First-principles data

At the PBE level, a (001) slab of CdO [Fm-3m] (d_slab = 7.2 Å) (remark: doubtful) shows an electron work function of 4.95 eV.